DFT results

Task: estimate the r2SCAN result for tetragonal ZnIr2Ru (No. 123).
Answer: volume 13.8 Å³/atom

Q: What does r2SCAN+U+rVV10 give for triclinic PdMn2KBr8 (No. 2)?
A: The volume is 29.0 Å³/atom.

Task: estimate the r2SCAN result for tetragonal ZnPt6Hf (No. 123).
Answer: volume 15.4 Å³/atom

Q: What does r2SCAN give for tetragonal In2TlZr3 (No. 123)?
A: The volume is 22.1 Å³/atom.

Q: What does r2SCAN give for CaAu3Sb (P21/c)?
A: The volume is 22.0 Å³/atom.

Q: What does r2SCAN give for Zr2Fe3Sn (P63/mmc)?
A: The volume is 16.5 Å³/atom.

Task: estimate the r2SCAN result for tetragonal AuPd6Mg2 (No. 136).
Answer: volume 15.5 Å³/atom

Task: estimate the r2SCAN result for SrAl2Si2 (P63/mmc).
Answer: volume 22.6 Å³/atom